| formula | symmetry | case | functional | result |
|---|---|---|---|---|
| triclinic C32H30O8S2 | P-1, triclinic | under an applied pressure of 1 GPa | PET-OMAD-S+D3(BJ) (machine-learned potential) | lowest optical phonon frequency at Γ (imaginary shown as negative) 17.58 cm^-1 |
| SnS2 | - | sheet, +2% biaxial strain in its plane | DFT (r2SCAN) | ionization energy 7.3 eV |